Simulation summary

Task: estimate the r²SCAN+rVV10 result for the reaction Ga-O + NH3 → Ga-NH2 + H-O of one molecule with one Ga-O bond in amorphous phase of Ga2O3 (in the reaction product formed at one typical 1.88 Å bond, where the attacked Ga had 4 O ligands and the departing O bound 3 Ga at 123° and 136° to that bond) (remark: a learned potential made the glass; other bonds change too; the attacked bond doesn't fully break).
Answer: Bader charge of the attacked Ga 1.95 e, Bader charge of the leaving O -1.32 e, Bader charge of the molecule's N -1.39 e and Bader charge of the transferred H 0.63 e